Calculated properties

Pt$_2$AuSn$_4$ [R$\bar{3}$m, no. 166] was studied in r²SCAN, where its E$_f$ equals -0.41 eV/atom.

Within r²SCAN, Zr$_2$RuAu [P4/mmm, no. 123] is found to have an E$_f$ of -0.58 eV/atom.

La$_2$In$_2$Ga [C2/m, no. 12] was studied in r²SCAN, where its partial DOS of La 5d states at E$_F$ per eV and La atom equals 0.91, its partial DOS of La 4f states at E$_F$ per eV and La atom equals 0.065, its partial DOS of In 5s states at E$_F$ per eV and In atom equals 0.018, its partial DOS of In 5p states at E$_F$ per eV and In atom equals 0.35, its partial DOS of Ga 4s states at E$_F$ per eV and Ga atom equals 0.018 and its partial DOS of Ga 4p states at E$_F$ per eV and Ga atom equals 0.24.

ZnAlON [Pmc2$_1$, no. 26] was studied in r²SCAN, where its Al–O nearest-neighbor distance equals 1.82 Å, its Al–N nearest-neighbor distance equals 1.84 Å and its Zn–N nearest-neighbor distance equals 1.97 Å.

BaPdRhO6 [P312] was studied in r²SCAN, where its Ba 5p electron count per atom (filled states) equals 5.9, its mean energy of the filled barium 5p states measured from the valence band edge equals -10.80 eV, its Pd 4d electron count per atom (filled states) equals 7.8, its mean energy of the filled palladium 4d states measured from the valence band edge equals -4.11 eV, its Rh 4d electron count per atom (filled states) equals 6.5 and its mean energy of the filled rhodium 4d states measured from the valence band edge equals -4.59 eV.

C14 Laves phase CsNa2 [P63/mmc] was studied in r²SCAN, where its volume-normalised absorption cross-section of a small spherical particle in water over 400–700 nm equals 103 μm²/μm³ and its volume-normalised absorption cross-section of a small spherical particle in water over 700–1350 nm equals 12 μm²/μm³.

MgRhPtSn [I$\bar{4}$m2, no. 119] was studied in r²SCAN, where its ρλ along the worst axis equals 21.8 ×10⁻¹⁶ Ω m².

La2CuAg3Sn4 [P-4m2] was studied in r²SCAN, where its mean atomic volume equals 24.0 Å³ per atom.

Within r²SCAN+rVV10, Li3CeCl7 [Cm] is found to have a hole effective mass at 3° from the a axis of 2.1 m0, a hole effective mass along the b axis of 5.9 m0 and a m$_h$* (3° from c*) of 6.4 m0.

Within r²SCAN, Sr5In3 [I4/mcm] is found to have an E$_f$ of -0.45 eV/atom.

Within r²SCAN+rVV10, Na$_3$Y$_2$PuSe$_6$ [C2/m, no. 12] is found to have a m$_e$* along a of 8.1 m0 and an electron effective mass along b of 19 m0.

Within r²SCAN, SrGa$_3$Sn [Imm2, no. 44] is found to have a mean net atomic charge of Sr from Bader analysis of 1.42 e, a mean net atomic charge of Ga from Bader analysis of -0.28 e and a mean net atomic charge of Sn from Bader analysis of -0.57 e.

NiScON [P4/mmm] was studied in r²SCAN, where its magnetic moment per atom equals 0.00 μB per atom.

RhPb [P6/mmm, no. 191] was studied in r²SCAN, where its ρλ along the worst axis equals 49.7 ×10⁻¹⁶ Ω m².

Within r²SCAN, Ba$_2$CaIn$_2$O$_6$ [I4/mmm, no. 139] is found to have a hole eff. mass (ab plane) of 0.67 m0.

Within r²SCAN shifted to the HSE06 gap, Li$_2$ZnGeF$_6$ [R3, no. 146] is found to have an energy at which direct absorption first reaches 1 per micrometre of 5.48 eV, a calculated E$_{onset}$ − E$_g$ of 0.21 eV, an energy at which direct absorption first reaches 10 per micrometre of 5.95 eV, an absorption coefficient at 589 nm from direct transitions of 0.00 per μm and an ideal solar conversion efficiency of a 0.5 micron thick PV cell without phonon-assisted absorption of 0.0 %.

K$_3$CeBr$_6$ [P2$_1$/c, no. 14] was studied in r²SCAN+U, where its depth of the other spin channel's band edge below the valence band maximum equals 1.52 eV and its opposite-spin conduction band edge above the CBM equals 0.86 eV.

Within r²SCAN+U, Mg$_2$NiSbO$_6$ [P2$_1$/m, no. 11] is found to have a mean atomic volume of 10.1 Å³ per atom.

iridium disulphide [C2/m, no. 12] was studied in r²SCAN, where its ε$_2$ at 0.5 eV excluding the intraband (Drude) term equals 14, its ε$_2$ at 0.75 eV excluding the intraband (Drude) term equals 9.7, its ε$_2$ at 1 eV excluding the intraband (Drude) term equals 12, its ε$_2$ at 1.25 eV excluding the intraband (Drude) term equals 14, its ε$_2$ at 1.5 eV excluding the intraband (Drude) term equals 13 and its ε$_2$ at 2 eV excluding the intraband (Drude) term equals 8.7.

LaYC [Pmmn, no. 59] was studied in r²SCAN+rVV10, where its ε$_2$ at 3 eV excluding the intraband (Drude) term equals 11 and its ε$_2$ at 5 eV excluding the intraband (Drude) term equals 5.2.

CuZn2InSe4 [I-42m] was studied in r²SCAN, where its average electron effective mass equals 0.10 m0.

K₄CuAgAs₂ [C2/m, #12] was studied in r²SCAN+rVV10, where its absolute value of the nuclear quadrupole coupling constant of copper equals 44.9 MHz, its highest-frequency Cu NQR line equals 22.5 MHz, its zz component of the Ag electric-field-gradient tensor in its principal axis system equals -21.3 ×10²¹ V/m², its electric field gradient asymmetry η at the silver nucleus equals 0.15, its zz component of the As electric-field-gradient tensor in its principal axis system equals 6.00 ×10²¹ V/m² and its electric field gradient asymmetry η at the arsenic nucleus equals 0.31.

ZrTiCo$_4$ [F$\bar{4}$3m, no. 216] was studied in r²SCAN, where its bare Drude plasma energy equals 3.27 eV, its lowest-energy plasmon equals 9.81 eV, its −ε$_1$/ε$_2$ at 633 nm equals 0.13, its solar-weighted absorptance of an optically thick sample equals 37 %, its daylight transmission at 10 nm thickness equals 18 % and its mean imaginary part of the interband dielectric function from 800 to 2500 nm equals 57.

Within r²SCAN, La3Y2Ge3 [P63/mcm] is found to have a magnetic moment per atom of 0.31 μB per atom.